Simulation summary

Task: estimate the SOGGA result for InZr₂ (001) (C2/m) (6.9 Å thin film).
Answer: near-Fermi-level density of states (DOS, window half-width ≈ 0.2 eV) 1.116 states/eV per atom

Task: estimate the HSEsol result for the (100) surface of SrMg2Zn2 (I4/mmm) (8.8 Å film).
Answer: near-Fermi-level density of states (DOS, window half-width ≈ 0.2 eV) 0.628 states/eV per atom

Q: What does BLYP give for Ni₃Si₄ (10-11) (R-3m) (9.3 Å thin film)?
A: The near-Fermi-level density of states (DOS, window half-width ≈ 0.2 eV) is 0.423 states/eV per atom.

Task: estimate the HSEsol result for MoTa₄ (I4/mmm).
Answer: near-Fermi-level density of states (DOS, window half-width ≈ 0.2 eV) 0.938 states/eV per atom

Q: What does DFT-LDA give for Fe₂YGeP (100) (I4mm) (3.9 Å thin film)?
A: The near-Fermi-level density of states (DOS, window half-width ≈ 0.2 eV) is 0.654 states/eV per atom, the electron spin polarization in an energy window around EF is -28.82 % and the largest atomic spin magnetic moment is 1.055 Bohr magnetons.

Q: What does rVV10 give for Pt₂Te (0001) (P6₃/mmc) (17.4 Å thin film)?
A: The near-Fermi-level density of states (DOS, window half-width ≈ 0.2 eV) is 0.432 states/eV per atom.

Task: estimate the GGA-PBEsol result for the (110) surface of SrMg2Y (P4/mmm) (13.9 Å film).
Answer: near-Fermi-level density of states (DOS, window half-width ≈ 0.2 eV) 1.268 states/eV per atom

Task: estimate the HSE result for Rh₄Ir₅ (100) (I4/mmm) (8.1 Å thin film) (remark: doubtful).
Answer: near-Fermi-level density of states (DOS, window half-width ≈ 0.2 eV) 0.840 states/eV per atom

Q: What does DFT-LDA give for Cu₂Y₂O₅ (100) (C2/m) (22.9 Å thin film)?
A: The near-Fermi-level density of states (DOS, window half-width ≈ 0.2 eV) is 0.305 states/eV per atom.

Task: estimate the r²SCAN result for a (100)-oriented film of RhMnSrGe₂ (~8 Å thick).
Answer: near-Fermi-level density of states (DOS, window half-width ≈ 0.2 eV) 0.518 states/eV per atom, electron spin polarization in an energy window around EF 15.91 % and largest atomic spin magnetic moment 3.852 Bohr magnetons

Q: What does mBEEF give for HfZrCS (R3m)?
A: The near-Fermi-level density of states (DOS, window half-width ≈ 0.2 eV) is 0.097 states/eV per atom.

Q: What does GGA-PBEsol give for Ir₂NbTiY (I-4m2)?
A: The near-Fermi-level density of states (DOS, window half-width ≈ 0.2 eV) is 0.670 states/eV per atom, the G_VRH is 50.54 GPa, the Young's modulus (Voigt–Reuss–Hill average) is 137.9 GPa, the elastic stiffness coefficient c11 is 239.6 GPa, the elastic stiffness coefficient c12 is 124.9 GPa and the elastic stiffness coefficient c13 is 138.9 GPa.

Task: estimate the rev-vdW-DF2 result for Pd₄Ge (100) (Cmmm) (6.0 Å thin film) (remark: doubtful).
Answer: near-Fermi-level density of states (DOS, window half-width ≈ 0.2 eV) 0.550 states/eV per atom

Q: What does HSE give for InAu₃Sb₂ (100) (I4/mmm) (7.9 Å thin film) (remark: doubtful)?
A: The near-Fermi-level density of states (DOS, window half-width ≈ 0.2 eV) is 0.454 states/eV per atom.

Q: What does HSE12 give for ruthenium trioxide (11-20) (P6₃22) (9.4 Å thin film)?
A: The near-Fermi-level density of states (DOS, window half-width ≈ 0.2 eV) is 0.169 states/eV per atom.

Q: What does DFT-LDA give for a (110)-oriented film of AlAu₂ (~8 Å thick)?
A: The near-Fermi-level density of states (DOS, window half-width ≈ 0.2 eV) is 0.323 states/eV per atom.

Task: estimate the r2SCAN+SOC result for the (10-10) surface of CaCuIn (P-62m) (6.4 Å film) (remark: doubtful).
Answer: near-Fermi-level density of states (DOS, window half-width ≈ 0.2 eV) 0.463 states/eV per atom

Task: estimate the OFR2 result for IrFe₅ (Cmmm).
Answer: near-Fermi-level density of states (DOS, window half-width ≈ 0.2 eV) 0.759 states/eV per atom, electron spin polarization in an energy window around EF 26.71 % and largest atomic spin magnetic moment 2.602 Bohr magnetons

Q: What does HSE give for Fe₂SrNAs (100) (Cmcm) (3.9 Å thin film)?
A: The near-Fermi-level density of states (DOS, window half-width ≈ 0.2 eV) is 0.422 states/eV per atom.

Q: What does DFT-LDA give for Zn₃Au₂Rh (110) (P4/mmm) (4.3 Å thin film) (remark: doubtful)?
A: The near-Fermi-level density of states (DOS, window half-width ≈ 0.2 eV) is 0.554 states/eV per atom.

Q: What does r2SCAN+SOC give for half-Heusler RuHfSb (110) (4.4 Å thin film)?
A: The near-Fermi-level density of states (DOS, window half-width ≈ 0.2 eV) is 1.054 states/eV per atom.

Task: estimate the BEEF-vdW result for CoTi₂ (100) (I4/mmm) (11.8 Å thin film).
Answer: near-Fermi-level density of states (DOS, window half-width ≈ 0.2 eV) 1.079 states/eV per atom, electron spin polarization in an energy window around EF -1.48 % and largest atomic spin magnetic moment 0.737 Bohr magnetons

Task: estimate the GGA-PBEsol result for AlCu₂TeSe₂ (100) (Cmc2₁) (5.9 Å thin film).
Answer: near-Fermi-level density of states (DOS, window half-width ≈ 0.2 eV) 0.823 states/eV per atom

Q: What does HSE give for a (100)-oriented film of Al₂Ag₄La (approximately 10 Å thick, indexed in the ordered unit cell, with Au on the outermost Ag sites) (remark: doubtful)?
A: The near-Fermi-level density of states (DOS, window half-width ≈ 0.2 eV) is 0.396 states/eV per atom.